Simulation summary

We ran B2GP-PLYP-D3(BJ)//ωB97X-D3(BJ) on the gas-phase dissociative ionization e⁻ + CuF(vtms) → CuF + SiMe3(vinyl)⁺ + 2 e⁻ (vtms: vinyltrimethylsilane) (remark: not checked against measurements) and found that its thermochemical threshold energy at 0 K is 11.29 eV.
When the gas-phase ion-pair formation e⁻ + MoH2F → MoHF⁺ + H⁻ + e⁻ is calculated with ωB97M-V//ωB97X-D3(BJ) (remark: not checked against measurements), the thermochemical threshold energy at 0 K is 10.27 eV.
We ran B2GP-PLYP-D3(BJ)//ωB97X-D3(BJ) on the MoBr2(CO)3⁺ + CO + 2e⁻ channel in electron ionization of gas-phase MoBr2(CO)4 (remark: not checked against measurements) and found that its thermochemical threshold energy at 0 K is 9.19 eV.
When dissociative electron attachment to gas-phase GeF2Cl2 yielding Cl⁻ and GeF2Cl is calculated with B2GP-PLYP-D3(BJ)//ωB97X-D3(BJ) (remark: not checked against measurements), the thermochemical threshold energy at 0 K is 0.40 eV.
When the gas-phase dissociative ionization e⁻ + SiMe2(CF3) → SiMe2⁺ + CF3 + 2 e⁻ is calculated with ωB97M-V//ωB97X-D3(BJ) (remark: not checked against measurements), the thermochemical threshold energy at 0 K is 10.38 eV.
When the gas-phase dissociative electron attachment e⁻ + Sn(NMe2)3 → Sn(NMe2)2⁻ + NMe2 is calculated with PBE0-D3(BJ)//ωB97X-D3(BJ) (remark: not checked against measurements), the thermochemical threshold energy at 0 K is 0.31 eV.
When the gas-phase ion-pair formation e⁻ + AlH(NMe2)2 → AlH(NMe2)⁺ + NMe2⁻ + e⁻ is calculated with r2SCAN-D4//ωB97X-D3(BJ) (remark: not checked against measurements), the thermochemical threshold energy at 0 K is 10.01 eV.
When the AlF⁺ + OH + 2e⁻ channel in electron ionization of gas-phase AlF(OH) is calculated with CCSD(T)//ωB97X-D3(BJ) (remark: not checked against measurements), the thermochemical threshold energy at 0 K is 12.96 eV.
When dissociative ionization of gaseous SnBr2I into SnBr2 + I⁺ + 2 e⁻ by electron impact is calculated with ωB97M-V//ωB97X-D3(BJ) (remark: not checked against measurements), the thermochemical threshold energy at 0 K is 11.12 eV.
We ran ωB97M-V//ωB97X-D3(BJ) on the gas-phase dissociative ionization e⁻ + CoMe → Co + CH3⁺ + 2 e⁻ (remark: not checked against measurements; the double hybrid and the other functionals disagree) and found that its thermochemical threshold energy at 0 K is 12.34 eV.
When the gas-phase dissociative electron attachment e⁻ + MoO2Cl(OiPr) → MoOCl(OiPr) + O⁻ is calculated with ωB97M-V//ωB97X-D3(BJ) (remark: not checked against measurements), the thermochemical threshold energy at 0 K is 4.59 eV.
We ran ωB97M-V//ωB97X-D3(BJ) on the gas-phase dissociative ionization e⁻ + FeOF → FeF + O⁺ + 2 e⁻ (remark: not checked against measurements; a ground state's spin is unsure) and found that its thermochemical threshold energy at 0 K is 18.03 eV.
We ran PBE0-D3(BJ)//ωB97X-D3(BJ) on the gas-phase dissociative electron attachment e⁻ + SiF(SH) → Si(SH) + F⁻ (remark: not checked against measurements) and found that its thermochemical threshold energy at 0 K is 2.69 eV.
We ran r2SCAN-D4//ωB97X-D3(BJ) on the gas-phase dissociative electron attachment e⁻ + FeMe → Fe⁻ + CH3 (remark: not checked against measurements) and found that its thermochemical threshold energy at 0 K is 1.64 eV.
When the gas-phase ion-pair formation e⁻ + Et2S2 → CH3CH2SS⁻ + C2H5⁺ + e⁻ (parent molecule: diethyl disulfide) is calculated with r2SCAN-D4//ωB97X-D3(BJ) (remark: not checked against measurements), the thermochemical threshold energy at 0 K is 8.86 eV.
We ran r2SCAN-D4//ωB97X-D3(BJ) on the gas-phase dissociative electron attachment e⁻ + ZrCl3(OPh) → ZrCl3⁻ + OPh (remark: not checked against measurements; a ground state's spin is unsure) and found that its thermochemical threshold energy at 0 K is 2.81 eV.